BaGa2O3S (#44) by DD-r2SCANH with spin-orbit coupling => bandgap difference (lowest direct − fundamental, DD-r2SCANH) 0.00 eV
rhombohedral cadmium titanate by DD-r2SCANH with spin-orbit coupling => bandgap difference (lowest direct − fundamental, DD-r2SCANH) 0.10 eV
O9Sr4Ta2 (#165) by DD-r2SCANH with spin-orbit coupling => bandgap difference (lowest direct − fundamental, DD-r2SCANH) 0.00 eV
Cu2Al2Se3S (C2) by DD-r2SCANH with spin-orbit coupling => bandgap difference (lowest direct − fundamental, DD-r2SCANH) 0.00 eV
ordered Mg0.5Cd0.5S (#122) by DD-r2SCANH with spin-orbit coupling => bandgap difference (lowest direct − fundamental, DD-r2SCANH) 0.00 eV
AgIrS2 (P21/m) by DD-r2SCANH with spin-orbit coupling => bandgap difference (lowest direct − fundamental, DD-r2SCANH) 0.25 eV
petedunnite (CaZnSi2O6) (C2/c) by DD-r2SCANH with spin-orbit coupling => bandgap difference (lowest direct − fundamental, DD-r2SCANH) 0.21 eV
ordered Cd0.5Zn0.5Se (#115) by DD-r2SCANH with spin-orbit coupling => bandgap difference (lowest direct − fundamental, DD-r2SCANH) 0.00 eV
CuMg2InS4 (I-42m) by DD-r2SCANH with spin-orbit coupling => bandgap difference (lowest direct − fundamental, DD-r2SCANH) 0.00 eV
Sr4SnO6 (R-3c) by DD-r2SCANH with spin-orbit coupling => bandgap difference (lowest direct − fundamental, DD-r2SCANH) 0.04 eV
ordered MoSe0.5S1.5 (#156) by DD-r2SCANH with spin-orbit coupling => bandgap difference (lowest direct − fundamental, DD-r2SCANH) 0.41 eV
Ga2GeO5 (#58) by DD-r2SCANH with spin-orbit coupling => bandgap difference (lowest direct − fundamental, DD-r2SCANH) 0.00 eV